Calculated properties

Within GGA-PBEsol, MoReS2Se2 in P-6m2 (remark: doubtful: it includes the strain energy of another functional's geometry) is found to have an E_form of -0.54 eV/atom.
YGa₂N₃ in Immm was studied in PET-OMAD-S (machine-learned potential), where its E_form equals -0.66 eV/atom.